r2SCAN run on Be6GeO8 (I-42m), temperature: 300 finished: lattice thermal conductivity along the most conductive direction at 300 K (BTE, r2SCAN) = 76.86 W/mK, isotopically pure average lattice thermal conductivity at 300 K (r2SCAN, BTE) = 73.50 W/mK, four-phonon contribution to the total scattering rate of heat-carrying phonons at 300 K (BTE, r2SCAN) = 1.9 %, phonon mean free path at 50% cumulative lattice thermal conductivity at 300 K (BTE, r2SCAN) = 140.2 nm, lattice contribution to the thermal conductivity along a at 300 K (Boltzmann transport, r2SCAN functional) = 76.86 W/mK, BTE-calculated b-direction phonon thermal conductivity κph at 300 K in r2SCAN = 76.86 W/mK
r2SCAN run on Ba2Sn (Fm-3m), temperature: 300 finished: lattice thermal conductivity along the most conductive direction at 300 K (BTE, r2SCAN) = 2.28 W/mK, isotopically pure average lattice thermal conductivity at 300 K (r2SCAN, BTE) = 2.30 W/mK, four-phonon contribution to the total scattering rate of heat-carrying phonons at 300 K (BTE, r2SCAN) = 10.2 %, phonon mean free path at 50% cumulative lattice thermal conductivity at 300 K (BTE, r2SCAN) = 26.6 nm, lattice contribution to the thermal conductivity along a at 300 K (Boltzmann transport, r2SCAN functional) = 2.28 W/mK, BTE-calculated b-direction phonon thermal conductivity κph at 300 K in r2SCAN = 2.28 W/mK
r2SCAN run on BeNiO2 (P42/mmc), temperature: 300, grain: 20 finished: lattice thermal conductivity along the most conductive direction at 300 K (BTE, r2SCAN) = 156.41 W/mK, isotopically pure average lattice thermal conductivity at 300 K (r2SCAN, BTE) = 154.73 W/mK, four-phonon contribution to the total scattering rate of heat-carrying phonons at 300 K (BTE, r2SCAN) = 3.1 %, phonon mean free path at 50% cumulative lattice thermal conductivity at 300 K (BTE, r2SCAN) = 129.4 nm, lattice contribution to the thermal conductivity along a at 300 K (Boltzmann transport, r2SCAN functional) = 156.41 W/mK, BTE-calculated b-direction phonon thermal conductivity κph at 300 K in r2SCAN = 156.41 W/mK
r2SCAN run on AgGa2Si2As5 (C2), temperature: 300, grain: 50 finished: lattice thermal conductivity along the most conductive direction at 300 K (BTE, r2SCAN) = 8.42 W/mK, isotopically pure average lattice thermal conductivity at 300 K (r2SCAN, BTE) = 8.37 W/mK, four-phonon contribution to the total scattering rate of heat-carrying phonons at 300 K (BTE, r2SCAN) = 9.1 %, phonon mean free path at 50% cumulative lattice thermal conductivity at 300 K (BTE, r2SCAN) = 234.7 nm, lattice contribution to the thermal conductivity along a at 300 K (Boltzmann transport, r2SCAN functional) = 8.29 W/mK, BTE-calculated b-direction phonon thermal conductivity κph at 300 K in r2SCAN = 8.29 W/mK
r2SCAN run on PbRh2O4 (P21/m), temperature: 300 finished: lattice thermal conductivity along the most conductive direction at 300 K (BTE, r2SCAN) = 19.06 W/mK, isotopically pure average lattice thermal conductivity at 300 K (r2SCAN, BTE) = 13.22 W/mK, four-phonon contribution to the total scattering rate of heat-carrying phonons at 300 K (BTE, r2SCAN) = 7.1 %, phonon mean free path at 50% cumulative lattice thermal conductivity at 300 K (BTE, r2SCAN) = 20.6 nm, lattice contribution to the thermal conductivity along a at 300 K (Boltzmann transport, r2SCAN functional) = 17.76 W/mK, BTE-calculated b-direction phonon thermal conductivity κph at 300 K in r2SCAN = 19.06 W/mK
r2SCAN run on PtSe (P42/mmc), temperature: 300 finished: lattice thermal conductivity along the most conductive direction at 300 K (BTE, r2SCAN) = 39.54 W/mK, isotopically pure average lattice thermal conductivity at 300 K (r2SCAN, BTE) = 38.84 W/mK, four-phonon contribution to the total scattering rate of heat-carrying phonons at 300 K (BTE, r2SCAN) = 8.9 %, phonon mean free path at 50% cumulative lattice thermal conductivity at 300 K (BTE, r2SCAN) = 176.4 nm, lattice contribution to the thermal conductivity along a at 300 K (Boltzmann transport, r2SCAN functional) = 39.54 W/mK, BTE-calculated b-direction phonon thermal conductivity κph at 300 K in r2SCAN = 39.54 W/mK
r2SCAN+rVV10 run on Cu3HfTe3I (R3m), temperature: 300 finished: lattice thermal conductivity along the most conductive direction at 300 K (BTE, r2SCAN) = 1.38 W/mK, isotopically pure average lattice thermal conductivity at 300 K (r2SCAN, BTE) = 1.03 W/mK, four-phonon contribution to the total scattering rate of heat-carrying phonons at 300 K (BTE, r2SCAN) = 14.6 %, phonon mean free path at 50% cumulative lattice thermal conductivity at 300 K (BTE, r2SCAN) = 22.6 nm, lattice contribution to the thermal conductivity along a at 300 K (Boltzmann transport, r2SCAN functional) = 0.86 W/mK, BTE-calculated b-direction phonon thermal conductivity κph at 300 K in r2SCAN = 0.86 W/mK
r2SCAN+rVV10 run on Cs2InSb2 (Cmcm), temperature: 300 finished: lattice thermal conductivity along the most conductive direction at 300 K (BTE, r2SCAN) = 0.40 W/mK, isotopically pure average lattice thermal conductivity at 300 K (r2SCAN, BTE) = 0.28 W/mK, four-phonon contribution to the total scattering rate of heat-carrying phonons at 300 K (BTE, r2SCAN) = 19.6 %, phonon mean free path at 50% cumulative lattice thermal conductivity at 300 K (BTE, r2SCAN) = 9.8 nm, lattice contribution to the thermal conductivity along a at 300 K (Boltzmann transport, r2SCAN functional) = 0.40 W/mK, BTE-calculated b-direction phonon thermal conductivity κph at 300 K in r2SCAN = 0.15 W/mK
r2SCAN run on Tl2LuSc5Te10 (C2/m), temperature: 300 finished: lattice thermal conductivity along the most conductive direction at 300 K (BTE, r2SCAN) = 0.64 W/mK, isotopically pure average lattice thermal conductivity at 300 K (r2SCAN, BTE) = 0.42 W/mK, four-phonon contribution to the total scattering rate of heat-carrying phonons at 300 K (BTE, r2SCAN) = 19.4 %, phonon mean free path at 50% cumulative lattice thermal conductivity at 300 K (BTE, r2SCAN) = 2.0 nm, lattice contribution to the thermal conductivity along a at 300 K (Boltzmann transport, r2SCAN functional) = 0.22 W/mK, BTE-calculated b-direction phonon thermal conductivity κph at 300 K in r2SCAN = 0.64 W/mK
r2SCAN+rVV10 run on Sc2TeSe2 (Immm) finished: lattice thermal conductivity along the most conductive direction at 300 K (BTE, r2SCAN) = 7.49 W/mK
r2SCAN run on La3BiThSbHO3 (Pmm2), temperature: 300 finished: lattice thermal conductivity along the most conductive direction at 300 K (BTE, r2SCAN) = 6.56 W/mK, isotopically pure average lattice thermal conductivity at 300 K (r2SCAN, BTE) = 5.21 W/mK, four-phonon contribution to the total scattering rate of heat-carrying phonons at 300 K (BTE, r2SCAN) = 8.0 %, phonon mean free path at 50% cumulative lattice thermal conductivity at 300 K (BTE, r2SCAN) = 24.3 nm, lattice contribution to the thermal conductivity along a at 300 K (Boltzmann transport, r2SCAN functional) = 6.56 W/mK, BTE-calculated b-direction phonon thermal conductivity κph at 300 K in r2SCAN = 6.55 W/mK
r2SCAN+rVV10 run on Zn4TeSe3 (P-43m) finished: lattice thermal conductivity along the most conductive direction at 300 K (BTE, r2SCAN) = 13.91 W/mK
r2SCAN+rVV10 run on CsRbSnSiTe4 (P21/c), temperature: 300 finished: lattice thermal conductivity along the most conductive direction at 300 K (BTE, r2SCAN) = 0.21 W/mK, isotopically pure average lattice thermal conductivity at 300 K (r2SCAN, BTE) = 0.19 W/mK, four-phonon contribution to the total scattering rate of heat-carrying phonons at 300 K (BTE, r2SCAN) = 18.3 %, phonon mean free path at 50% cumulative lattice thermal conductivity at 300 K (BTE, r2SCAN) = 4.4 nm, lattice contribution to the thermal conductivity along a at 300 K (Boltzmann transport, r2SCAN functional) = 0.21 W/mK, BTE-calculated b-direction phonon thermal conductivity κph at 300 K in r2SCAN = 0.17 W/mK
r2SCAN run on LaAgO2 (R-3m) finished: lattice thermal conductivity along the most conductive direction at 300 K (BTE, r2SCAN) = 9.34 W/mK
r2SCAN run on BaCdO2 (Pnma), temperature: 300 finished: lattice thermal conductivity along the most conductive direction at 300 K (BTE, r2SCAN) = 4.01 W/mK, isotopically pure average lattice thermal conductivity at 300 K (r2SCAN, BTE) = 3.64 W/mK, four-phonon contribution to the total scattering rate of heat-carrying phonons at 300 K (BTE, r2SCAN) = 6.9 %, phonon mean free path at 50% cumulative lattice thermal conductivity at 300 K (BTE, r2SCAN) = 20.7 nm, lattice contribution to the thermal conductivity along a at 300 K (Boltzmann transport, r2SCAN functional) = 3.42 W/mK, BTE-calculated b-direction phonon thermal conductivity κph at 300 K in r2SCAN = 4.01 W/mK
r2SCAN+rVV10 run on Au3TaTe4 (P-43m), temperature: 300 finished: lattice thermal conductivity along the most conductive direction at 300 K (BTE, r2SCAN) = 1.84 W/mK, isotopically pure average lattice thermal conductivity at 300 K (r2SCAN, BTE) = 1.85 W/mK, four-phonon contribution to the total scattering rate of heat-carrying phonons at 300 K (BTE, r2SCAN) = 20.0 %, phonon mean free path at 50% cumulative lattice thermal conductivity at 300 K (BTE, r2SCAN) = 93.1 nm, lattice contribution to the thermal conductivity along a at 300 K (Boltzmann transport, r2SCAN functional) = 1.84 W/mK, BTE-calculated b-direction phonon thermal conductivity κph at 300 K in r2SCAN = 1.84 W/mK